Computed values

A pair made of substitutional Sr on the Hf site and substitutional C on the O site in ordered Hf0.5Zr0.5O2 in Pc (polar orthorhombic phase, Hf and Zr in alternate (001) planes, charge +1, spin 1/2, on the O site with 2 Hf and 2 Zr at a mean 2.19 Å, about C1 symmetry, nucleus: Zr with 7 O at 2.01 to 2.31 Å, 3.26 Å from the atom with the most spin) was studied in PBEsol on HSE06 geometries (remark: this charge is never the stable one; the isotropic part is numerically unsure by about 3 MHz; the isotropic part lacks core polarization), where its isotropic ⁹¹Zr hyperfine coupling a equals -23.7 MHz.
Within LAK on r2SCAN geometries, a Ga atom (bonded to 4 O; 3.69 Å from the defect) at an O vacancy holding one H (charge +1; as H on metal; the missing O was bonded to 1 In and 2 Ga; nearest metals Ga at 1.9 Å, In at 2.2 Å, Ga at 2.3 Å, Ga at 3.1 Å and Ga at 3.7 Å) in amorphous In-Ga oxide (In:Ga = 1:2) (remark: such values missed their lab check; a learned potential made the glass) is found to have a quadrupole coupling C_Q of ⁷¹Ga of 17.6 MHz.
A pair made of substitutional Ti on the Mg site and substitutional B on the Mg site in rock salt MgO (charge -1, spin 1, about Cs symmetry, nucleus: Ti with 6 O at 2.08 to 2.28 Å and 1 B at 2.17 Å, part of the defect and with the most spin) was studied in HSE06 (remark: transition-metal guests' couplings missed their lab check; much of the isotropic part may be the PAW potential's error; the orbital term is left out, and may be large), where its isotropic ⁴⁷Ti hyperfine coupling a equals 30.3 MHz.
Within DD-RSH-CAM, Be on Si's site in ZrSiO4 in I41/amd is found to have a highest stable charge of 2 e and a lowest stable charge of -2 e.
The reaction O-SiMe2Cl* + O3 → O-SiMeCl(OOOMe)* (oxidant's insertion; following O-H* + SiMe2Cl2 → O-SiMe2Cl* + HCl; the grafted Si is bonded to one O of the surface) on alpha-cristobalite SiO2 (101) surface, single silanol coverage 4.9 /nm² (1.63 nm² surface cell) was studied in transition-state theory on rev-vdW-DF2//r2SCAN+rVV10 (remark: not checked against measurements; one determinant describes ozone poorly), where its log10 of the rate of crossing the barrier in s⁻¹ (from the gas at 1 Torr, per free site, 100 °C) equals -10.5, its log10 of the rate of crossing the barrier in s⁻¹ (from the gas at 1 Torr, per free site, 200 °C) equals -8.0, its log10 of the rate of crossing the barrier in s⁻¹ (from the gas at 1 Torr, per free site, 300 °C) equals -6.3 and its log10 of the rate of crossing the barrier in s⁻¹ (from the gas at 1 Torr, per free site, 400 °C) equals -5.1.
Within r2SCAN+rVV10, the reaction In-O + NH3 → In-NH2 + H-O of one molecule with one In-O bond in In2O3 in the amorphous state (at one 2.15 Å bond picked for a low product, with the attacked In bonded to 6 O, and the leaving O to 4 In at angles of 95°, 103° and 124° to the bond, at the transition state) (remark: a learned potential made the glass; other bonds change too; leaves out any barrier to the bond's final parting) is found to have a Bader charge of the attacked In of 1.91 e, a Bader charge of the leaving O of -1.27 e, a Bader charge of the molecule's N of -1.45 e and a Bader charge of the transferred H of 0.53 e.
Randomly placed interstitial C atoms in tetragonal Al3Ti in I4/mmm (tetragonal D022, 6.2 defects for every 100 host lattice sites) was studied in PBEsol, where its density of states at the Fermi level equals 0.34 states/(eV atom).
*AlH2F → *AlH2 + *F on the Al/Ru-terminated RuAl(110) facet was studied in r2SCAN+rVV10//rev-vdW-DF2 (remark: this method puts whole depositions too far uphill; the slab's lower magnetic state isn't used), where its reaction energy (each species adsorbed separately) equals 1.71 eV.
the splitting of the Si–Si bond of the SiGe model cluster Si(OH)3-Si(SiH3)(GeH3)2 on reaction with the F⁻ anion under aqueous conditions (3 additional explicit water molecules, 1 M etchant, associative mechanism) was studied in ωB97M-V/SMD//B3LYP-D4 (remark: this method missed its lab check), where its Gibbs energy barrier at 25 °C (largest rise from the reactants or any minimum reached first) equals 36.4 kJ/mol, its log10 of the Eyring rate per bond in s⁻¹ (25 °C, 1 mol/L of etchant) equals 6.4 and its log10 of the second-order Eyring rate constant per bond in L mol⁻¹ s⁻¹ (25 °C, dilute limit) equals 6.4.
Within ωB97M-V/SMD//B3LYP-D4, the first transition state in the aqueous cleavage of the Si-H bond of SiH2(NH2)-H (a cluster model of hydrogen-rich nitride or polysilazane) by HF (3 further explicit waters, etchant at 1 mol/L, associative path; at this point: Si-F forms) is found to have a Si-H Wiberg bond order (bond to the leaving group) of 0.95, an intrinsic atomic orbital charge on the central Si of 0.95 e, an intrinsic atomic orbital charge on the leaving H of -0.14 e and a Si-F Wiberg bond order (forming bond) of 0.10.
Within PBE0-D3(BJ)/SMD//B3LYP-D4, the edge-site SiH2-Si bond of a Si10 cluster model of H-terminated Si(100), oxidized in water by a H2O2 + NH3 mixture (stepwise oxidation by 1 molar preassociated etchant with 3 added explicit waters) (remark: this method missed its lab check; the change with temperature is unreliable) is found to have a log10 of the Eyring rate per bond in s⁻¹ (80 °C, 1 mol/L of preassociated etchant) of 0.0.
Na on Zn's site next to a vacancy of S in zinc-blende ZnS in F-43m (charge +1, atom: Na with 3 S at 2.63 Å, part of the defect) was studied in r2SCAN, where its Bader charge of Na (ground state) equals 0.85 e.
Within PBEsol on r2SCAN geometries, vacancy-mediated migration of Ni in cubic Mo3Al in Pm-3n (on the Mo sublattice, in a pair with one Mo vacancy) (remark: not checked against measurements) is found to have a solute-vacancy binding energy (positive if they attract) of 0.54 eV.
The reaction Si-CH3 + H2S → Si-SH + CH4 of one molecule with one Si-CH3 bond in porous methylated silica glass (SiCOH) containing two CH3 groups per three Si (modeled by Si27C18O45H54) (at one 1.84 Å bond picked as typical, with the attacked Si bonded to O at 1.62, O at 1.62, O at 1.64 and C at 1.84 Å, and the leaving C to H at 1.09, H at 1.09, H at 1.10 and Si at 1.84 Å at angles of 111°, 111° and 111° to the bond, in the product) was studied in r2SCAN+rVV10 (remark: the glass is a bond-switching model), where its Bader charge of the attacked Si equals 3.13 e and its Bader charge of the molecule's S equals -0.69 e.
The reaction Cr(CO)6 → Cr(CO)5* + CO (neutral ligand's displacement) on hydroxylated monoclinic-phase HfO2 (-111), OH site density 2.3 per nm² terminal plus 2.3 per nm² bridging (1.31 nm² surface cell) was studied in r2SCAN+rVV10 (remark: not checked against measurements; the barrier may be largely the molecule's release from another site), where its transition-state energy (relative to the separated reactants) equals 0.67 eV and its reverse barrier (from the adsorbed products) equals 1.19 eV.
gaseous V(NHMe)4⁻ (triplet, anion of: tetrakis(methylamido)vanadium) was studied in PBE0-D3(BJ)//ωB97X-D3(BJ) (remark: the singlet is spin-contaminated, so the true gap is probably about twice this), where its electronic energy of the singlet relative to the triplet equals 0.46 eV.